DFT results

Q: What does r²SCAN+rVV10 give for the (121) surface of HgCd4Te5 [I-4]?
A: The surface energy per unit area is 0.44 J/m2.

Task: estimate the DFT-HSE06 result for AlSiTe3 [P-31m].
Answer: computed minimum direct band gap 1.88 eV